r²SCAN+rVV10 predicts that perovskite BaZrO3 with 2 Er for Zr and 1 O vacancy in 8 formula units (lowest arrangement found, stress-free, space group Pmm2) (remark: not checked against measurements) has a maximum O displacement from the ideal position of 0.41 Å.
r²SCAN+rVV10 gives (Na, F) co-substituted perovskite SrHfO3 (1 Na on Sr sites and 1 F on O sites per 8 formula units) (lowest-energy ordering sampled, stress-free Pm structure) (remark: not checked against measurements) a maximum O displacement from the ideal position of 0.51 Å and a maximum F displacement from the ideal position of 0.54 Å.
r²SCAN+rVV10 gives a perovskite SrZrO3/BaZrO3 (001) superlattice (sublayers of 1 and 1 cation planes, respectively, stress-free P21/m structure) (remark: not checked against measurements; its symmetry isn't settled) a maximum O displacement from the ideal position of 0.42 Å.
r²SCAN+rVV10 gives a perovskite cell of 8 KTaO3 units with 2 of its potassium atoms replaced by sodium (one SQS supercell relaxed to zero stress, P4/mmm symmetry) (remark: not checked against measurements; its symmetry isn't settled) a maximum O displacement from the ideal position of 0.03 Å.